Calculated properties

Task: estimate the PBEsol result for trigonal silver fulminate (AgNCO) (space group R-3) (at 12 GPa) (remark: without LO-TO splitting).
Answer: maximum zone-center phonon frequency (no LO-TO splitting) 2203 cm⁻¹

Task: estimate the rVV10 result for InSbS3 (space group Cmc2_1) (uniaxial ε_[010] = +2.4%, ε⊥ = 0).
Answer: E(ε) − E(0) 1.746 meV atom⁻¹ and axial stress under uniaxial loading (tensile positive) 0.876 GPa